First-principles data

CuScSnSeS2 in Cmcm; r2SCAN with spin–orbit coupling; SOC-induced valence-band spin splitting: 0.00 meV; valence-band spin-splitting strength α_v: 0.00 eV Å; magnitude of the conduction-band spin splitting: 0.00 meV; k-linear conduction-band spin-splitting coefficient: 0.00 eV Å